Compound & Symmetry & Case & Functional & Result \\
\hline
Li₃CoF₅ & No. 143 & - & hybrid DFT (HSE06) & magnetic moment 0.11 μB per atom \\
Cs₃RbAgI₃ & No. 166 & nonmagnetic calculation & r2SCAN+rVV10 & enthalpy of formation -1.28 eV/atom \\